At the GGA-PBEsol level, bcc Mo bicrystal containing interstitial O at an asymmetric Σ75 boundary, (3 -4 0)∥(2 -11 10), misoriented by 52.2° (MLIP stability rank 73/142 (rank 1 most stable), solute coverage 0.67 atoms/nm²) (remark: not checked against measurements) shows a segregation energy vs. lowest-energy bulk site in Mo (E_seg < 0: bound) of -1.44 eV.